Simulation summary

## monoclinic hafnium oxide, rhenium on the hafnium site, lowest-energy configuration for each charge state
HSE06 results
remark: the supercell may bias an open shell's anisotropy; not checked against measurements
defect level E(+1/0) − Ev, hydrostatic strain with ΔV/V₀ = -1.5%: 3.056 eV
defect level E(+1/0) − Ev, hydrostatic strain with ΔV/V₀ = +1.5%: 2.866 eV
(+1/0) charge transition level above the VBM at -2% biaxial strain in the (001) plane: 3.067 eV
(+1/0) charge transition level above the VBM at +2% biaxial strain in the (001) plane: 2.906 eV
Fermi level above EV at which the stable charge state changes between +1 and 0, at -1% strain under uniaxial stress along [100]: 3.014 eV
Fermi level above EV at which the stable charge state changes between +1 and 0, at +1% strain under uniaxial stress along [100]: 2.893 eV

## 3C-silicon carbide (space group F-43m), oxygen on the carbon site next to oxygen on the carbon site, lowest-energy configuration for each charge state
HSE06 results
remark: the pair may not be bound; not checked against measurements
defect level E(+4/+2) − Ev, hydrostatic strain with ΔV/V₀ = -1.5%: 0.714 eV
defect level E(+4/+2) − Ev, hydrostatic strain with ΔV/V₀ = +1.5%: 0.682 eV
(+4/+2) transition level above the valence band maximum under -2% biaxial (001) in-plane strain, for the lowest-energy orientation: 0.535 eV
(+4/+2) transition level above the valence band maximum under +2% biaxial (001) in-plane strain, for the lowest-energy orientation: 0.489 eV
defect level E(+4/+2) − Ev in the most stable orientation, uniaxially stressed along [110] to -1% strain: 0.588 eV
defect level E(+4/+2) − Ev in the most stable orientation, uniaxially stressed along [110] to +1% strain: 0.582 eV

## alpha-alumina, hydrogen interstitial next to silicon on the aluminum site, lowest-energy configuration for each charge state
HSE06 results
remark: the supercell may bias an open shell's anisotropy; not checked against measurements
defect level E(0/-1) − Ev, hydrostatic strain with ΔV/V₀ = -1.5%: 6.567 eV
defect level E(0/-1) − Ev, hydrostatic strain with ΔV/V₀ = +1.5%: 6.394 eV
(0/-1) charge transition level above the VBM at -2% biaxial strain in the (001) plane: 6.360 eV
(0/-1) charge transition level above the VBM at +2% biaxial strain in the (001) plane: 6.338 eV
defect level E(0/-1) − Ev in the most stable orientation, uniaxially stressed along [100] to -1% strain: 6.521 eV
defect level E(0/-1) − Ev in the most stable orientation, uniaxially stressed along [100] to +1% strain: 6.560 eV

## w-aluminum nitride, aluminum vacancy next to hafnium on the aluminum site, lowest-energy configuration for each charge state
HSE06 results
remark: not checked against measurements
defect level E(-1/-2) − Ev, hydrostatic strain with ΔV/V₀ = -1.5%: 2.473 eV
defect level E(-1/-2) − Ev, hydrostatic strain with ΔV/V₀ = +1.5%: 2.454 eV
(-1/-2) charge transition level above the VBM at -2% biaxial strain in the (001) plane: 2.783 eV
(-1/-2) charge transition level above the VBM at +2% biaxial strain in the (001) plane: 2.162 eV
defect level E(-1/-2) − Ev in the most stable orientation, uniaxially stressed along [100] to -1% strain: 2.523 eV
defect level E(-1/-2) − Ev in the most stable orientation, uniaxially stressed along [100] to +1% strain: 2.392 eV